formula & case & theory & remark & result \\
\hline
non-crystalline Fe60Nb15B25 & - & DFT-r2SCAN & a learned potential made the glass; this method failed its lab check & vibrational thermal conductivity at 300 K 0.76 W/(m K) \\
glassy (SnO2)0.654(Ga2O3)0.235(ZnO)0.111 & - & r²SCAN+rVV10 & a learned potential made the glass & Cahill-Pohl minimum thermal conductivity at 300 K 1.0 W/(m K); Cahill-Pohl minimum thermal conductivity at high temperature 1.2 W/(m K); longitudinal speed of sound 5.48 km/s; transverse speed of sound 2.80 km/s \\
glassy (HfO2)0.78(MgO)0.22 & - & r²SCAN+rVV10 & a learned potential made the glass & density 8.59 g/cm³ \\
glassy (In2O3)0.667(SiO2)0.333 & - & r²SCAN+rVV10 & a learned potential made the glass & harmonic heat capacity (100 K) 0.177 J/(g K); harmonic heat capacity (150 K) 0.254 J/(g K); harmonic heat capacity (200 K) 0.315 J/(g K); harmonic heat capacity (250 K) 0.360 J/(g K); harmonic heat capacity (300 K) 0.394 J/(g K); harmonic heat capacity (400 K) 0.439 J/(g K) \\
glassy (ZrO2)0.571(Bi2O3)0.143(TiO2)0.286 & - & r²SCAN+rVV10 & a learned potential made the glass; this method failed its lab check; its conductivities tend to be low & Allen-Feldman thermal conductivity at 300 K 0.847 W/(m K); thermal diffusivity at 300 K 0.348 mm²/s \\
amorphous Mg52Al34Si14 oxide & - & DFT-r2SCAN & a learned potential made the glass & formation energy -2.955 eV/atom \\
glassy Si72H22N6 (mass density 1.981 g cm⁻³) & - & r²SCAN+rVV10 & a learned potential made the glass & Cahill-Pohl minimum thermal conductivity at 300 K 0.99 W/(m K); Cahill-Pohl minimum thermal conductivity at high temperature 1.2 W/(m K); longitudinal speed of sound 6.53 km/s; transverse speed of sound 3.82 km/s \\
glassy (Al2O3)0.53(La2O3)0.47 & - & r²SCAN+rVV10 & a learned potential made the glass & Cahill-Pohl minimum thermal conductivity at 300 K 0.90 W/(m K); Cahill-Pohl minimum thermal conductivity at high temperature 1.0 W/(m K); longitudinal speed of sound 5.23 km/s; transverse speed of sound 2.72 km/s \\
glassy (HfO2)0.767(MgO)0.197(Al2O3)0.036 & - & r²SCAN+rVV10 & a learned potential made the glass; this method failed its lab check; its conductivities tend to be low & Allen-Feldman thermal conductivity at 300 K 0.852 W/(m K); thermal diffusivity at 300 K 0.327 mm²/s \\
glassy Nb28.57O71.43 (at.%) & C_O defect & DFT-HSE06 & this method missed its lab check; a learned potential made the glass & standard deviation over sites of the vertical level above valence band (charge +1 to +2) 0.46 eV; standard deviation over sites of the vertical level above valence band (charge +1 to 0) 0.37 eV; standard deviation over sites of the vertical level above valence band (charge 0 to +1) 0.47 eV; standard deviation over sites of the vertical level above valence band (charge -2 to -1) 0.18 eV \\
glassy Ta28.57O71.43 (at.%) & C_Ta defect, average over sites & DFT-HSE06 & this method failed its lab check; a learned potential made the glass; only 1 of 6 sites gave a value & effective correlation energy U (charge -2) -1.26 eV \\
glassy Ge5Te76Se19 & - & r²SCAN+rVV10 & a learned potential made the glass & harmonic heat capacity (100 K) 0.178 J/(g K); harmonic heat capacity (150 K) 0.196 J/(g K); harmonic heat capacity (200 K) 0.204 J/(g K); harmonic heat capacity (250 K) 0.208 J/(g K); harmonic heat capacity (300 K) 0.210 J/(g K); harmonic heat capacity (400 K) 0.213 J/(g K) \\
glassy Sb53Te28S19 & - & r²SCAN+rVV10 & a learned potential made the glass & harmonic heat capacity (100 K) 0.182 J/(g K); harmonic heat capacity (150 K) 0.206 J/(g K); harmonic heat capacity (200 K) 0.217 J/(g K); harmonic heat capacity (250 K) 0.223 J/(g K); harmonic heat capacity (300 K) 0.226 J/(g K); harmonic heat capacity (400 K) 0.230 J/(g K) \\
glassy (SiO2)0.78(Al2O3)0.152(P2O5)0.067 & - & r²SCAN+rVV10 & a learned potential made the glass & density 2.31 g/cm³ \\
glassy (Ta2O5)0.573(SiO2)0.387(Ga2O3)0.04 & - & r²SCAN+rVV10 & a learned potential made the glass & mean Born charge (Ga) 3.20 e; mean Born charge (O) -2.24 e; mean Born charge (Si) 3.97 e; mean Born charge (Ta) 5.77 e \\
glassy Si0.86Zr0.14O0.687N0.875 & - & r²SCAN+rVV10 & a learned potential made the glass & mean Born charge (N) -2.38 e; mean Born charge (O) -2.00 e; mean Born charge (Si) 3.32 e; mean Born charge (Zr) 4.45 e \\